We ran SOGGA on Ge substituting for Al in Pt3Al (Pm-3m) (1 in 8) and found that its density of states within about 0.4 eV of the Fermi level is 0.537 states/eV per atom.
We ran MS-PBEl on a neutral Al vacancy (site 3 of 6) in RuCu3Al6 (#156) (30-atom cell) and found that its density of states within about 0.4 eV of the Fermi level is 0.298 states/eV per atom.
We ran r2SCAN meta-GGA on a vanadium-on-Ni substitution (site 1 of 2) in T′-La4Ni3O8 (1 in 6) and found that its density of states within about 0.4 eV of the Fermi level is 0.151 states/eV per atom, its spin polarisation near the Fermi level is 51.56 % and its net spin moment of the cell is 7 μB.
When Rh4SiP (#166) is calculated with DFT (PBEsol), the density of states within about 0.4 eV of the Fermi level is 0.566 states/eV per atom.
When a neutral Pt vacancy (next to 2 Pt and 8 Ti) in Ti3Pt5 (P4/mmm) (32-atom cell) is calculated with rSCAN, the density of states within about 0.4 eV of the Fermi level is 0.521 states/eV per atom.
When a neutral B interstitial defect in SrAu3In3 (#59) (28-atom cell) is calculated with r2SCAN meta-GGA, the density of states within about 0.4 eV of the Fermi level is 0.327 states/eV per atom.
When SrAgSi (I-4m2) is calculated with r2SCAN meta-GGA, the density of states within about 0.4 eV of the Fermi level is 0.522 states/eV per atom.
When a neutral Sc interstitial in MgScZn3 (P21/m) (40-atom cell) is calculated with DFT-LDA, the density of states within about 0.4 eV of the Fermi level is 0.543 states/eV per atom.